Simulation summary

HSE03 gives orthorhombic TiMoV2 (space group Immm, orthorhombic) a volume per atom of 14.4 A^3/atom.
r²SCAN gives orthorhombic GaLaOS2 (space group Pbcm, orthorhombic) a ΔE_f of -2.17 eV per atom.